Simulation summary

r2SCAN+rVV10//rev-vdW-DF2 run on the reaction Ru(cymene)(chd)* → Ru(cyclo[CH2CHCHCHCHCH])(cymene)* + H* on Ru(10-15) precovered with 5.9 O per nm², 1.69 nm² cell, chd: 1,3-cyclohexadiene, cymene: p-cymene (remark: the same calculation in rev-vdW-DF2 missed its lab check on clean surfaces' barriers; the layer rearranges into a higher form than its reference, and a lower one may exist; an adsorbate's ring lies on the surface, and has nearly left its metal; an adsorbed state may be short-lived; it may split as it lands; the barrier may be far too high, as the path may not begin at the reactant's lowest pose; the search may have missed a lower arrangement of the layer) finished: activation energy from the adsorbed reactant = 0.81 eV